[r2SCAN+rVV10] amorphous Ta91Hf9 oxide (remark: a learned potential made the glass): electronic dielectric constant = 4.34, static dielectric constant = 21.1
[r2SCAN+rVV10] a-Zr0.87Sc0.13OxNy (N/(N+O) = 0.49) (remark: a learned potential made the glass; this method failed its lab check; its conductivities tend to be low): Allen-Feldman thermal conductivity (100 K) = 0.493 W/(m K), Allen-Feldman thermal conductivity (150 K) = 0.690 W/(m K), Allen-Feldman thermal conductivity (200 K) = 0.828 W/(m K), Allen-Feldman thermal conductivity (250 K) = 0.923 W/(m K), Allen-Feldman thermal conductivity (400 K) = 1.07 W/(m K), Allen-Feldman thermal conductivity (500 K) = 1.12 W/(m K)
[r2SCAN+rVV10] a-In0.42Sn0.4W0.18O1.97 (remark: a learned potential made the glass): harmonic heat capacity (500 K) = 0.412 J/(g K), harmonic heat capacity (600 K) = 0.425 J/(g K)
[r2SCAN with HSE06's shift] amorphous Ge35Sb25Te40 (remark: a learned potential made the glass; this method failed a lab check: Tauc gap, between like materials): computed Tauc gap = 0.263 eV
[r2SCAN+rVV10] a-La0.49Si0.23Zr0.16Sc0.12O1.695 (remark: a learned potential made the glass): harmonic heat capacity (500 K) = 0.491 J/(g K), harmonic heat capacity (600 K) = 0.507 J/(g K)
[r2SCAN+rVV10] a-As16Se84 (remark: a learned potential made the glass; this method failed its lab check; its conductivities tend to be low): Allen-Feldman thermal conductivity at 300 K = 0.141 W/(m K), thermal diffusivity at 300 K = 0.108 mm²/s
[r2SCAN+rVV10] a-Ta0.92Zr0.08O2.46 (remark: a learned potential made the glass; this method failed its lab check; its conductivities tend to be low): Allen-Feldman thermal conductivity (100 K) = 0.363 W/(m K), Allen-Feldman thermal conductivity (150 K) = 0.489 W/(m K), Allen-Feldman thermal conductivity (200 K) = 0.579 W/(m K), Allen-Feldman thermal conductivity (250 K) = 0.645 W/(m K), Allen-Feldman thermal conductivity (400 K) = 0.759 W/(m K), Allen-Feldman thermal conductivity (500 K) = 0.797 W/(m K)
[r2SCAN+rVV10] a-Bi0.61Ta0.39O1.89 (remark: a learned potential made the glass): mean Born charge (Bi) = 4.25 e, mean Born charge (O) = -2.62 e, mean Born charge (Ta) = 5.98 e
[r2SCAN+rVV10] a-Sn0.8Si0.12W0.08O2.08 (remark: a learned potential made the glass; this method failed its lab check; its conductivities tend to be low): Allen-Feldman thermal conductivity (600 K) = 0.826 W/(m K)
[r2SCAN+rVV10] a-Si37Te63 (remark: a learned potential made the glass; this method failed its lab check; its conductivities tend to be low): Allen-Feldman thermal conductivity at 300 K = 0.122 W/(m K), thermal diffusivity at 300 K = 0.112 mm²/s
[r2SCAN+rVV10] a-Zr0.85Ta0.09Si0.06O2.045 (remark: a learned potential made the glass): harmonic heat capacity (500 K) = 0.524 J/(g K), harmonic heat capacity (600 K) = 0.542 J/(g K)
[r2SCAN+rVV10] a-Hf0.78Y0.22OxNy (N/(N+O) = 0.33) (remark: a learned potential made the glass): Cahill-Pohl minimum thermal conductivity at 300 K = 0.91 W/(m K), Cahill-Pohl minimum thermal conductivity at high temperature = 1.0 W/(m K), longitudinal speed of sound = 4.90 km/s, transverse speed of sound = 2.58 km/s
[r2SCAN+rVV10] amorphous Zr76Si24 oxynitride with 32% N (remark: a learned potential made the glass): harmonic heat capacity (100 K) = 0.174 J/(g K), harmonic heat capacity (150 K) = 0.278 J/(g K), harmonic heat capacity (200 K) = 0.360 J/(g K), harmonic heat capacity (250 K) = 0.424 J/(g K), harmonic heat capacity (300 K) = 0.472 J/(g K), harmonic heat capacity (400 K) = 0.536 J/(g K)
[r2SCAN+rVV10] a-Si0.68Mg0.32OxNy (N/(N+O) = 0.4) (remark: a learned potential made the glass): density = 2.801 g/cm³, Young's modulus = 140.372 GPa, mean coordination of the cations = 4.209, mean bond length = 1.825 Å, formation energy = -2.173 eV/atom
[HSE06] a-In0.1429Ga0.1429Zn0.1429O0.5714, Ga vacancy (remark: this method missed its lab check; a learned potential made the glass; only 2 of 6 sites gave a value): standard deviation over sites of the vertical level above valence band (charge -3 to -2) = 0.01 eV
[r2SCAN+rVV10] amorphous Hf62Al22Si8Zr8 oxide (remark: a learned potential made the glass): electronic dielectric constant = 3.86, static dielectric constant = 15.8